Calculated properties

With DFT (r2SCAN), we obtain for the (11-20) facet of VTa2NbC4 [R3m] (7.7 Å film) a mean distance to the nearest neighbour of 2.083 Å, a distance between the film's outermost nuclei of 6.330 Å and a shortest distance between two atoms of 1.925 Å. Calculations on a (110) surface slab of La2AuGe (about 10 Å thick (on the ordered crystal's own axes)) with DFT (r2SCAN) yield a work function of 2.87 eV. Calculations on a S dopant on an O site (SO) (site 1 of 3) in FeSeO3F [P21/c] (1 in 24) with DFT-PBEsol (remark: not the ground state; doubtful: the cell isn't fully relaxed) yield a net spin moment of the cell of 40 μB and a largest spin moment on one atom of 3.896 μB. With DFT (r2SCAN), we obtain for La2Zn3Ga2 [C2/m] a density of states within about 0.4 eV of the Fermi level of 0.550 states/eV per atom, a shear modulus (Hill average) of 31.02 GPa, a Young's modulus (Hill average) of 79.93 GPa, a Poisson's ratio (Hill average) of 0.288, a longitudinal speed of sound in a polycrystal of 3.928 km/s and a transverse speed of sound in a polycrystal of 2.142 km/s. Calculations on the (10-10) facet of Mn3Cu4Ge2 [P-62m] (12.0 Å film) with HISS (remark: doubtful: it includes the strain energy of another functional's geometry) yield a surface energy of 0.96 J/m². Calculations on the (11-20) surface of SrNiCu2 [R3m] (4.1 Å film) with AM05 yield a work function of 3.24 eV. With DFT (r2SCAN), we obtain for the (001) surface of WRu12 [Im-3] (3.6 Å film) a surface energy of 2.77 J/m². With BLYP, we obtain for YSc2InN4 [C2/m] a computed widest gap near the Fermi level of 0.878 eV and a computed gap between filled and empty levels of 0.878 eV. Calculations on the (100) surface of RbCuF3 [I4/mcm] (11.8 Å film) with r2SCAN+SOC (remark: doubtful: it includes the strain energy of another functional's geometry) yield a surface energy of 0.40 J/m². With DFT (r2SCAN), we obtain for neutral Co on the Mo site (CoMo) in Mo2CoNi [P4/mmm] (32-atom cell) a mean outward shift of the defect site's first shell of neighbours of -0.037 Å and a largest shift of a host atom of 0.061 Å. With rev-vdW-DF2, we obtain for As9Se2S4 [P-1] a density of states within about 0.4 eV of the Fermi level of 0.406 states/eV per atom. Calculations on Sr2Cu [I4/mmm] with PET-OMAD-S (machine-learned potential) yield a volume of 33.3 Å³ per atom.